First-principles data

## substitutional Si on the Ti site at the Σ5 (210)/[001] STGB of rock-salt TiN, one segregated atom for every 0.80 nm² of boundary
PBEsol results
remark: not checked against measurements; the solute relaxes over 1 Å off that site
ΔE_seg for the lowest-energy segregation site, bulk TiN substitutional reference (negative = attractive): -0.24 eV